{"compound": "Sr2ZnGa3Al4", "space_group": "P-4m2", "system": "Hg substituting for Ga (4-fold site), 1 in 12", "method": "optB86b-vdW", "remark": "doubtful: it includes the strain energy of another functional's geometry", "energy of substitution [eV]": 0.23}
{"compound": "Sc3NbO", "space_group": "R-3m", "system": "Bi substituting for Nb, 1 in 7", "method": "r²SCAN+D3(BJ)-ATM", "energy of substitution [eV]": -3.26}